First-principles data

According to PBEsol on r2SCAN+rVV10 geometries, a freestanding (111)-oriented ZrO2 thin film 6 cation layers thick, cut from the ferroelectric orthorhombic Pca2_1 phase (polarization along c, 1 OH⁻ added on the face P points toward and 1 H⁺ on the face it points away from, 2 Al replacing Zr with 1 O vacancy per 46 Å² cell, dopants in the first cation layer of the face P points toward) (remark: not checked against measurements; includes a lasting rearrangement of the host; sensitive to the arrangement of H) has an E_vac offset change vs. undoped film (P+ face minus P− face) of 0.73 eV.